Computed values

At the r²SCAN level, Zr3ZnP in Cmcm (remark: doubtful: it relaxed to a cell whose proportions differ from the given one's by over 8%) shows a lowest optical phonon at the zone centre (negative if imaginary) of 68.46 cm⁻¹.

According to MACE-MPA-0 (machine-learned potential), orthorhombic Nb1 O8 Zr3 in Pmm2 has a lowest optical phonon at the zone centre (negative if imaginary) of 52.69 cm⁻¹.